[HSE] Li6Ba8Mg2NF23 in Pmmn: calculated Eg = 3.9 eV
[r²SCAN+rVV10] Rb4Y2ZnHfO8 in Cmce: calculated Eg = 3.6 eV
[r²SCAN] Ta4Ge2C3 in P-3m1: calculated Eg = 0.0 eV
[r²SCAN] Cr2Zr2SiO12 in C2/c, interstitial Cu: E_bind (single Cu interstitial) = -0.17 eV, effective volume of one added copper atom = -18.1 Å3, net cell magnetic moment change ΔM for one added Cu atom = 1 μ_B
[r²SCAN] A15 Zr3Au: heat of formation = -0.4 eV atom⁻¹
[optB86b-vdW] LiAlNb2Se4Cl3 in R3: energy above the convex hull of competing phases = 33 meV atom⁻¹
[r²SCAN] PbB2O4 in R3c (remark: with spin-orbit coupling): energy above the convex hull of competing phases = 46 meV atom⁻¹
[HSE] ordered In0.8Al0.2As in R3m: magnetic moment per atom = 0.0 μ_B/atom